Simulation summary

We ran DFT-r2SCAN on a (101̄4)-oriented surface of TiCrC₂ [R3̄m] and found that its surface formation energy is 1.52 J/m².

When I4/mmm SnF4(001) on P4/nmm SmSF(001) is calculated with r2SCAN+rVV10, the work of separation is 0.716 J/m², the minimum distance across the interface d_min is 2.41 angstrom and the interface dipole potential step ΔV is -0.185 eV.

We ran r2SCAN+rVV10 with HSE06 band edges on F-43m AlAs(110) on Pnma SrHfO3(010), fit 3 and found that its valence band offset of AlAs with respect to SrHfO₃ is 3.41 eV and its conduction band offset of AlAs with respect to SrHfO₃ is -0.348 eV.

When a Ta/BeTe(110) Schottky contact is calculated with DFT-r2SCAN, the specific interfacial energy is 0.611 J/m².

When Al(111) (Fm3̄m)/TlBiS₂(101̄4) (R3̄m), lattice match 2 is calculated with r2SCAN+rVV10 with HSE06 band edges (remark: this method failed a lab check: a barrier's change between two metals on one substrate), the barrier height ΦBp is 0.803 eV.

When YAg(100) (Pm3̄m) on top of CoPt(100) (P4/mmm), lattice match 4 is calculated with r2SCAN+rVV10, the work of separation is 4.94 J/m², the minimum distance across the interface d_min is 2.72 angstrom and the contact potential difference Φ(YAg) − Φ(CoPt) is -1.43 eV.

When Pt₃Si(111̄) (C2/m)/SnWO₄(010) (Pnna) is calculated with r2SCAN+rVV10 with HSE06 band edges (remark: this method failed a lab check: a barrier's change between two metals on one substrate), the barrier height ΦBn is 0.594 eV and the barrier height ΦBp is 1.18 eV.

We ran r2SCAN+rVV10 on GaN(112̄0) (P6₃mc) on top of ScAl₃N₄(010) (Cm) [wurtzite (11-20)] and found that its work of separation is 4.33 J/m², its minimum distance across the interface d_min is 1.89 angstrom and its interface dipole potential step ΔV is 1.28 eV.

When PtSi(101) (Pnma) on top of LaSeF(0001) (P6₃/mmc) is calculated with r2SCAN+rVV10, the minimum distance across the interface d_min is 2.47 angstrom and the interface dipole potential step ΔV is 0.185 eV.

We ran r2SCAN+rVV10 on SiC(110) (F4̄3m) on top of ZrCoBi(110) (F4̄3m) and found that its work of separation is 3.01 J/m², its minimum distance across the interface d_min is 2.01 angstrom and its interface dipole potential step ΔV is 1.39 eV.

When Fm-3m Pb(111) on Fm-3m Rh(111) is calculated with r2SCAN+rVV10, the work of separation is 2.76 J/m², the minimum distance across the interface d_min is 2.66 angstrom and the contact potential difference Φ(Pb) − Φ(Rh) is -1.54 eV.

We ran r2SCAN+rVV10 on In(110) (I4/mmm) on top of Ni₂Ge(101) (Pnma), lattice match 3 and found that its work of separation is 2.14 J/m², its minimum distance across the interface d_min is 2.48 angstrom and its contact potential difference Φ(In) − Φ(Ni₂Ge) is -0.680 eV.